Formula & Space group & Case & Method & Remark & Formation enthalpy [eV] \\
\hline
MgCd₆ZnSe₈ & P-42m & neutral missing Cd atom (v_Cd) (site 1 of 3), 32-atom cell, from the pure elements & r2SCAN+D4 & - & 4.01 \\
hexagonal LaH3O3 & P63/m & neutral La vacancy, 28-atom cell, from the pure elements & PBEsol+D3(BJ) & doubtful: it includes the strain energy of another functional's geometry & 14.32 \\